Computed values

Compound; Symmetry; System; Method; Surface energy [J/m2]
CaGeO3 perovskite(1 2 0); Pnma, No. 62; outermost layer O, subsurface O and Ca2Ge2O2; DFT (r2SCAN); 1.16